Simulation summary

substitutional Sb at a site 2.2 Å below the Ti(0001) surface by rev-vdW-DF2 (remark: this method missed its lab check on pure metals; magnetic, but relaxed without spin; reference state: magnetic, but relaxed without spin) -> energy of the impurity at this site relative to the same kind of site 4.5 Å deep (negative means more stable here) 0.46 eV